Al1 B2 Ir5 Mg2 (P4/mbm), (310) facet
functional: DFT (r2SCAN)
γ<sub>surf</sub>: 2.33 J/m^2

Ti3Co4Be7Si (Immm), (110) surface, no spin
functional: DFT (r2SCAN)
γ<sub>surf</sub>: 2.47 J/m^2

N4 Ta2 Zr3 (P6<sub>3</sub>/mmc), (10-11) facet
functional: DFT (r2SCAN)
γ<sub>surf</sub>: 2.29 J/m^2

Al3 P2 Sb1 (Cc), (010) facet
functional: r2SCAN+rVV10
γ<sub>surf</sub>: 0.90 J/m^2

Al3 La3 Ni2 Ru1 (P-62m), (21-31) facet, spin polarisation off
functional: DFT (r2SCAN)
γ<sub>surf</sub>: 1.12 J/m^2

HfNb3Re2B4 (Amm2), (011) surface
functional: DFT (r2SCAN)
γ<sub>surf</sub>: 3.55 J/m^2

Hf1 K2 O3 (Immm), (112) facet
functional: r2SCAN+rVV10
γ<sub>surf</sub>: 0.56 J/m^2

Ba12Br5F19 (P-62m), (10-10) surface
functional: DFT (r2SCAN)
γ<sub>surf</sub>: 0.51 J/m^2